DFT results

Q: What does r²SCAN give for an O atom (bonded to 3 Zn; 3.46 Å from the defect) at an O vacancy holding one H (charge +1; as H on metal; the missing O was bonded to 2 In and 2 Zn; nearest metals In at 2.1 Å, In at 2.3 Å, Zn at 2.5 Å, Zn at 3.1 Å and In at 3.7 Å) in In-Ga-Zn oxide (amorphous, 2:1:2 metal atomic ratio) (remark: not checked against measurements; a learned potential made the glass; without the cell's charged background, about 0.2 eV higher per unit of positive charge; with the core hole its sign may differ)?
A: The initial-state O 1s core-level binding energy shift relative to the O average in the defect-free film is -0.14 eV and the O 1s binding energy shift without final-state effects, relative to the same atom in the absence of the defect is -0.24 eV.

Task: estimate the DD-PBE0 on HSE06 geometries result for F at the O position next to an O vacancy defect in alpha-quartz SiO2 (charge 0, spin 1/2, about C1 symmetry, nucleus: Si with 2 O at 1.65 Å and 1 Si at 2.40 Å, part of the defect and with the most spin).
Answer: Voronoi atomic spin population ρ 0.608 electrons

Q: What does HSE06 give for an O atom (bonded to 2 Si at 1.61 to 1.62 Å with an angle of 157°; 4.7 Å into the amorphous SiO2 from the interface) in a stack of SiO2 on the (001) surface of Si0.5Ge0.5 constrained in plane to the silicon lattice (remark: one small model of the interface; the alloy is an ordered stand-in)?
A: The ground-state intrinsic atomic orbital (IAO) charge on the oxygen atom is -0.92 e.

Task: estimate the optB88-vdW//rev-vdW-DF2 result for SiCl2N(C(CH3)(NCH(CH3)2))(CH(CH3)2) on a CoSi2(110) surface with Co and Si atoms in its terminating layer (remark: the same calculation in rev-vdW-DF2 missed its lab check).
Answer: E_f vs. CH4(g), NH3(g), SiH4(g), HCl(g) and H2(g) 2.85 eV

Task: estimate the r²SCAN result for Nb at the Hf position in hafnon (HfSiO4) (remark: the spin is unsure).
Answer: N_unpaired (q = +1) 0.0, N_unpaired (q = 0) 1, N_unpaired (q = -1) 2, on-site magnetic moment of Nb in the 0 charge state, integrated over the PAW sphere 0.80 μB and on-site magnetic moment of Nb in the -1 charge state, integrated over the PAW sphere 1.56 μB

Task: estimate the r²SCAN result for Al-Nb divacancy in NbAl3 in I4/mmm (D0₂₂ phase) (remark: this method missed its lab check on diffusion in compounds; uses lower magnetic states in which it wasn't relaxed).
Answer: defect formation energy (effective), E_f^eff, for the on-stoichiometry crystal at 300 °C 3.63 eV

Task: estimate the r2SCAN molecular dynamics result for one impact of a neutral 25 eV Ar atom on fluorinated monoclinic HfO2(-111) surface with 18.3 F atoms per nm² (incident along the normal, aimed at a point 0.1 Å from the highest Hf atom, on a line that passes 0.54 Å from F 1.8 Å above the top and 0.10 Å from Hf at the top, slab at 0 K, depths below the host's highest atom, negative above it) (remark: one trajectory, not a mean).
Answer: ΔE_pot(t = 43.4 fs) 8.81 eV, ΔE_pot(t = 61.1 fs) 13.34 eV, ΔE_pot(t = 99.3 fs) 12.56 eV, ΔE_pot(t = 117.3 fs) 11.81 eV, ΔE_pot(t = 132.3 fs) 11.90 eV and ΔE_pot(t = 162.3 fs) 11.46 eV

Q: What does RPBE//rev-vdW-DF2 give for SiIN(CH3)2 adsorbed on the Si-terminated NbSi2(10-12) surface (remark: the same calculation in rev-vdW-DF2 missed its lab check)?
A: The E_f vs. CH4(g), NH3(g), SiH4(g), HI(g) and H2(g) is 0.97 eV.

Task: estimate the rev-vdW-DF2 on r2SCAN+rVV10 geometries result for the reaction Si-Si + H2 → Si-H + H-Si of one molecule with one Si-Si bond in hydrogenated amorphous SiC with 42 atomic percent hydrogen (simulated as Si40C44H60) (3-bond average, typical sites) (remark: the same calculation in r2SCAN+rVV10 missed its lab check on reaction energies; the glass is a bond-switching model).
Answer: overall reaction energy from the free gas molecule and guest-free glass to the product (negative if downhill) 0.78 eV

Q: What does r2SCAN-D4//ωB97X-D3(BJ) give for gaseous FeOBr⁺ (quintet, cation of: bromooxoiron)?
A: The ΔE_elec (septet minus quintet) is 0.87 eV.

Task: estimate the HSE06 on r2SCAN+rVV10 geometries result for P42/nmc-phase ZrO2 whose cation sites are 9.38% Ni and whose O sites are 4.69% vacant, the vacancies compensating the dopant (zero pressure, one Zr29Ni3O61 SQS) (remark: not checked against measurements).
Answer: theoretical bandgap (counting any defect levels) 4.31 eV

Task: estimate the r2SCAN-D4//ωB97X-D3(BJ) result for gaseous TaCl2I (name: dichloroiodotantalum) (remark: not checked against measurements; probably a little low, as the bonds to iodine come out too short).
Answer: anion VDE 1.84 eV